Calculated properties

With dielectric-dependent r²SCAN hybrid on r²SCAN geometries, we obtain for Sb substituting for As at an undissociated screw dislocation in cubic GaAs in F-43m, no. 216 (Burgers vector 1/2⟨110⟩, line along ⟨110⟩, core structure: glide set, reconstructed with a double period, one defect per 16.0 Å of line) (remark: the same calculation in r2SCAN missed its lab check in Si) an E<sub>b</sub> to the dislocation (q = 0, E<sub>b</sub> > 0 attractive) of 0.36 eV.
With HSE06 on r²SCAN geometries, we obtain for substitutional Na on the Ga site at a perfect basal ⟨a⟩ screw dislocation in hexagonal GaN in P6<sub>3</sub>mc, no. 186 (Burgers vector 1/3⟨11-20⟩, line along ⟨11-20⟩, core structure: shuffle set, in the middle of a six-membered ring, one defect per 12.7 Å of line) (remark: the same calculation in r2SCAN missed its lab check in Si) an E<sub>b</sub> to the dislocation (q = -2, E<sub>b</sub> > 0 attractive) of 1.57 eV, an E<sub>b</sub> to the dislocation (q = 0, E<sub>b</sub> > 0 attractive) of 2.17 eV and an E<sub>b</sub> to the dislocation (q = -1, E<sub>b</sub> > 0 attractive) of 2.00 eV.